Calculated properties

At the PBEsol ΔSCF on r2SCAN+rVV10 geometries level, a surface Co atom (bonded to 9 Co, and to Cl of the adsorbate; 0.1 Å above the adsorbate-free surface's top heavy atom; one of 6 alike) beside reacted AlMeCl2 (split into CH3Al (on Co) and 2 × Cl (on Co)) on clean (0001) surface of cobalt (coverage 1.19 per nm²) (remark: its lab check passed, but had no case like this; other products may be lower; about the mean of a spin-split line) shows a XPS chemical shift of Co 2p3/2 from the substrate component of -0.22 eV.